First-principles data

- rutile TiO$_2$ (P4$_2$/mnm, No. 136), substitutional Re impurity at the Ti site: HSE06 hybrid DFT (remark: this charge state isn't settled) r$_{min}$(Re–O), charge state q = 0 2.00 angstrom, off-centre displacement of the Re atom at charge 0 0.00 angstrom
- WO3 (P21/c), Re on W's site: DD-RSH-CAM r$_{min}$(Re–O), charge state q = +1 1.69 angstrom, off-centre displacement of the Re atom at charge +1 0.05 angstrom, r$_{min}$(Re–O), charge state q = 0 1.68 angstrom, off-centre displacement of the Re atom at charge 0 0.07 angstrom, r$_{min}$(Re–O), charge state q = -1 1.68 angstrom, off-centre displacement of the Re atom at charge -1 0.12 angstrom
- ferroelectric orthorhombic ZrO$_2$, substitutional Re impurity at the Zr site: HSE06 hybrid DFT r$_{min}$(Re–O), charge state q = -5 2.02 angstrom, off-centre displacement of the Re atom at charge -5 0.99 angstrom